Calculated properties

[B3LYP-D4/C-PCM with 12 explicit outer waters] Co(CH2N5)(OH)(H2O)4⁺ (aq), octahedral, singlet, ligand bound by 1 ring N; ligand, in any protonation state: 5-aminotetrazolate: mean cobalt–ring nitrogen bond length = 1.906 angstrom, mean Co–OH bond distance = 1.872 angstrom, mean Co–O(aqua) distance = 1.945 angstrom, no. of H-bonds donated to outer H₂O = 8, nHB accepted from outer-shell waters = 5